* GeMo(10-10) slab [P6/mmm, hexagonal], 10.9 Å film: revPBE work function 4.0 eV
* Al2IrRh(110) slab [P4/mmm, tetragonal], 6.3 Å film: r²SCAN work function 4.9 eV